Calculated properties

When the model's 32 P atoms bonded to four Ga in the GaP in a stack of GaP grown pseudomorphically on Si(001) is calculated with PBEsol on HSE06 geometries (remark: atoms' shifts narrowly missed their lab check; one small model of the interface), the mean initial-state P 2p binding energy shift relative to the average in the GaP interior is 0.00 eV, the initial-state P 2p XPS shift (minimum, referenced to the average peak position inside the GaP) is -0.01 eV and the highest initial-state P 2p binding-energy shift ΔE_B, measured from the mean peak position inside the GaP is 0.01 eV.